Simulation summary

- CsNaS (P6$_3$/mmc, No. 194): rev-vdW-DF2 formation energy -1.11 eV per atom
- K2Sc12Ge3P2S10 (C2/m): r²SCAN formation energy -1.81 eV per atom
- InNbMoO$_7$ (P2$_1$/m, No. 11): r2SCAN+rVV10 formation energy -2.28 eV per atom
- CuBe2AlO4 (P-3m1): r²SCAN formation energy -2.63 eV per atom